First-principles data

When Be4TeSe3 (P-43m) is calculated with PBEsol, the directionally averaged hole effective mass (harmonic mean) is 0.325 m_e, the highest zone-center phonon frequency of the computed cell is 615.1 1/cm and the mixing energy relative to BeTe and BeSe in the F-43m structure is 30.34 meV atom⁻¹.
When SiO2 (P6222) is calculated with PBEsol (remark: doubtful), the directionally averaged hole effective mass (harmonic mean) is 2.971 m_e.
We ran revTPSS on Zn2SnGeS6 (R3) (remark: doubtful: the gap is so narrow that the bands may be inverted) and found that its directionally averaged hole effective mass (harmonic mean) is 0.662 m_e.
We ran rev-vdW-DF2 on boron nitride (P-6m2) (remark: doubtful) and found that its directionally averaged hole effective mass (harmonic mean) is 0.922 m_e.